PBEsol predicts that HgS (100) (Pmn21) (15.3 Å film) has an IP of 5.45 eV. In the lab, HgS (phase not stated) shows an ionisation energy of 5.9 eV (photoelectric threshold).